Calculated properties

tetragonal Sc2HfCu (P4/mmm, #123)
functional: optB88-vdW
formation energy: -0.14 eV/atom

trigonal La2AgIn3 (P3m1, #156)
functional: PET-OMAD-S (machine-learned potential)
formation energy: -0.53 eV/atom

trigonal CsLiHfF6 (P312, #149)
functional: r²SCAN
remark: doubtful: two programs disagree under PBEsol
formation energy: -3.68 eV/atom

InGa3BAs5 (R3m)
functional: r2SCAN+SOC
formation energy: -0.21 eV/atom

BaPt2Li4 (I4/mmm)
functional: vdW-DF-cx
formation energy: -0.31 eV/atom

orthorhombic Sc4PdAu3Ag4 (Imm2, #44)
functional: PBEsol
formation energy: -0.62 eV/atom

SrPdZn2In (Imm2)
functional: HSE06
formation energy: -0.46 eV/atom

cubic Mg3ZrIr4 (Im-3m, #229)
functional: r²SCAN
formation energy: -0.59 eV/atom

Pd3AuInSn (P3m1)
functional: PBEsol
formation energy: -0.47 eV/atom

ZnCd5Se2Te4 (P3m1)
functional: PET-OMat-S (machine-learned potential)
formation energy: -0.50 eV/atom

monoclinic In2GaN3 (Pm, #6)
functional: WC
remark: doubtful: it includes the strain energy of another functional's geometry
formation energy: -0.16 eV/atom

Ba2Au3 (R-3m)
functional: PBEsol
formation energy: -0.65 eV/atom

rhombohedral Sc3S2 (R-3m, #166)
functional: SCAN+rVV10
remark: doubtful: it includes the strain energy of another functional's geometry
formation energy: -1.75 eV/atom

trigonal Ca3S2Se (P-3m1, #164)
functional: WC
remark: doubtful: it includes the strain energy of another functional's geometry
formation energy: -2.16 eV/atom

tetragonal MgAg2ZrSe4 (I-42m, #121)
functional: MACE-MPA-0 (machine-learned potential)
formation energy: -0.74 eV/atom

tetragonal LaCoGa5 (P4/mmm, #123)
functional: r²SCAN
formation energy: -0.40 eV/atom

tetragonal HfZr2Pd (P4/mmm, #123)
functional: SevenNet-0 (machine-learned potential)
formation energy: -0.34 eV/atom

Sc2TeSe3 (P1)
functional: r²SCAN
formation energy: -1.48 eV/atom

monoclinic CuAlSeS (Cm, #8)
functional: r²SCAN
formation energy: -0.73 eV/atom

trigonal ordered In0.5Ga0.5MoO4 (P-3m1, #164)
functional: TM
formation energy: -1.78 eV/atom

ZnCd4S2Se3 (R3m)
functional: r²SCAN
formation energy: -0.77 eV/atom

GaScIn2N4 (Cm)
functional: RPA@r2SCAN
formation energy: -0.45 eV/atom

orthorhombic ordered Cd0.25Hg0.75S0.25Te0.75 (Amm2, #38)
functional: PET-OMAD-S (machine-learned potential)
formation energy: -0.20 eV/atom

rhombohedral PbHg4Se2Te3 (R3m, #160)
functional: LDA
formation energy: -0.12 eV/atom